Simulation summary

trigonal zirconium titanium vanadium germanide (Zr3TiVGe3) (space group No. 162); DFT (PBEsol); electronic DOS in a window of about ±0.4 eV centered on the Fermi energy 0.602 states/eV per atom
rhombohedral Ta-Nb-Ni compound Ta2Nb3Ni (space group No. 166); DFT (PBEsol); electronic DOS in a window of about ±0.4 eV centered on the Fermi energy 1.026 states/eV per atom